DFT results

[PET-MAD-S 1.6+D3(BJ) (machine-learned potential)] LaHBrI (space group R3m, rhombohedral) (remark: without LO-TO splitting): highest-frequency Γ mode without LO–TO splitting = 886 1/cm
[optPBE-vdW] TiRu2IrAl2 (space group Cmmm): lowest zone-center optical phonon frequency (negative if imaginary) = 111.9 1/cm